With DFT-PBE, we obtain for In2Ga2AlAs5 (R3m) a unit cell dimension a of 4.183 angstrom, a c-axis length of 51.41 angstrom, a volumetric mass density of 4.928 g/cm³, a mean distance to the closest neighbouring atom of 2.531 angstrom and a shortest interatomic distance d_min of 2.471 angstrom.
Calculations on a chlorine-on-oxygen substitution (site 1 of 2) in YScO3 (yttrium scandate) (#155) (substitution level 1/18) with DFT-r2SCAN yield a unit cell dimension a of 5.637 angstrom, a c-axis length of 14.89 angstrom, an avg. dopant–NN distance (4 neighbors) of 2.643 angstrom and a change in cell volume per atom of 3.974 %.